Calculated properties

Compound  Theory  Remark  Adsorption energy from the free atom (negative if bound) [eV]
single Pt adatom on 1 ML pseudomorphic Pt/Ru(0001)  RPBE  the same calculation in r2SCAN+rVV10 missed its lab check on metal adatoms; the added element's arrangement is assumed  -3.303
single Cu adatom on Cu(100) with a 3:1 Cu:Mn mixed surface layer  r²SCAN+rVV10  this method missed its lab check on metal adatoms; the added element's arrangement is assumed  -3.400